Simulation summary

1. SnSe (010) (Cmcm)/MgB4 (001) (Pnma) interface: r2SCAN+rVV10 interface separation energy 1.10 J/m², shortest interatomic distance across the interface 2.36 angstrom, interface dipole (ID) 0.22 eV
2. Pb(111) on Al2O3(11−20) (corundum structure): r2SCAN+rVV10 (remark: this method failed a lab check: a work of adhesion's change between two substrates) work of interfacial separation per unit area 0.46 J/m², effective work of adhesion min(W_sep, 2γ_metal) 0.46 J/m², angle of contact 90 deg; vs expt.: Pb on Al2O3 (α): work of adhesion 0.19 J/m² ((0001) face, liquid metal, in Ar + H2, sessile drop contact angle)
3. Fm-3m Ir2P(111) on I41/amd HfSiO4(100): r2SCAN+rVV10 (remark: this method failed a lab check: work of separation) interface separation energy 1.12 J/m²
4. MnPt (101) (P4/mmm)/MoS2 (0001) (P6_3/mmc) interface: r2SCAN+rVV10 (remark: this method failed a lab check: work of separation) interface separation energy 0.97 J/m²
5. ZrGeO4 (001) (I4_1/a)/SrN2O6 (100) (Pa-3) interface: r2SCAN+rVV10 interface separation energy 0.49 J/m², shortest interatomic distance across the interface 2.33 angstrom, interface dipole (ID) -0.44 eV
6. P-3m1 Sc2C(0001) on P3121 GeO2(10-10): r2SCAN+rVV10 (remark: this method failed a lab check: work of separation) interface separation energy 4.19 J/m²
7. LaS (100) (Fm-3m)/AlInAs2 (001) (P-4m2) [zincblende (100)] interface: r2SCAN+rVV10 (remark: this method failed a lab check: work of separation) interface separation energy 1.43 J/m²
8. TaB2 (0001) (P6/mmm)/Ta2C (0001) (P-3m1) interface: r2SCAN+rVV10 interface separation energy 6.75 J/m², shortest interatomic distance across the interface 3.01 angstrom, ΔΦ (TaB2 relative to Ta2C) -0.15 eV